rhombohedral La2Pt7 (space group R-3m, no. 166) by DFT-r2SCAN -> Pt–Pt nearest-neighbor distance 2.71 angstrom, first-neighbor distance r(La–Pt) 3.10 angstrom
tetragonal Au5MnZn (space group P4/mmm, no. 123) by DFT-r2SCAN -> first-neighbor distance r(Au–Zn) 2.61 angstrom, Au–Au nearest-neighbor distance 2.87 angstrom, first-neighbor distance r(Mn–Au) 2.87 angstrom
Na2MnRuO6 (space group P21/c) by r2SCAN+U -> first-neighbor distance r(Mn–O) 1.88 angstrom, first-neighbor distance r(Ru–O) 1.90 angstrom, first-neighbor distance r(Na–O) 2.29 angstrom
tetragonal Ba2P3Pd7Zn (space group I-4m2, no. 119) by DFT-r2SCAN -> first-neighbor distance r(Pd–P) 2.43 angstrom, Pd–Pd nearest-neighbor distance 2.71 angstrom, first-neighbor distance r(Pd–Zn) 2.71 angstrom, first-neighbor distance r(Ba–P) 3.18 angstrom
Bi3CoO6 (space group Cmc21) by r2SCAN+U -> first-neighbor distance r(Co–O) 1.80 angstrom, first-neighbor distance r(Bi–O) 2.17 angstrom
Cu2AsPO7 (space group Cm) by DFT-r2SCAN -> first-neighbor distance r(P–O) 1.51 angstrom, first-neighbor distance r(As–O) 1.67 angstrom, first-neighbor distance r(Cu–O) 1.92 angstrom
monoclinic B4CoFe3 (space group Pm, no. 6) by DFT-r2SCAN -> B–B nearest-neighbor distance 1.78 angstrom, first-neighbor distance r(Co–B) 2.09 angstrom, first-neighbor distance r(Fe–B) 2.12 angstrom
Mg16Al13 (space group I-43m) by DFT-r2SCAN -> Al–Al nearest-neighbor distance 2.68 angstrom, first-neighbor distance r(Mg–Al) 2.90 angstrom
monoclinic Ag3F6I2Ir (space group C2/m, no. 12) by DFT-r2SCAN -> first-neighbor distance r(Ir–F) 1.88 angstrom, first-neighbor distance r(Ag–I) 2.70 angstrom
Zr4Ru2Rh (space group R-3m) by DFT-r2SCAN -> first-neighbor distance r(Zr–Ru) 2.76 angstrom, first-neighbor distance r(Zr–Rh) 2.83 angstrom
rhombohedral AsLa6O12 (space group R-3, no. 148) by DFT-r2SCAN -> first-neighbor distance r(As–O) 1.88 angstrom, first-neighbor distance r(La–O) 2.32 angstrom
monoclinic O5PdTe2 (space group C2/c, no. 15) by r2SCAN+rVV10 -> first-neighbor distance r(Te–O) 1.88 angstrom, first-neighbor distance r(Pd–O) 2.04 angstrom